compound  case  theory  remark  E_seg vs. substitutional solute in bulk Cu (E_seg < 0: segregation favored) [eV]
Ti at the Σ9 (111)/(-1-15)[1-10] asymmetric tilt grain boundary in fcc Cu  substituting for Cu 1.4 Å from the boundary plane, one solute atom per 1.00 nm²  r²SCAN  this method missed its lab check  -0.21